Computed values

PET-MAD, on a structure that it relaxed and DFT didn't run on CoB (cobalt boride) (Cmcm), (111) facet finished: adsorption energy of Cl by a learned potential, which relaxed the structure = -0.83 eV, adsorption energy of OH by a learned potential, which relaxed the structure = -0.63 eV, adsorption energy of Cl less that of OH by a learned potential, which relaxed the structure = -0.19 eV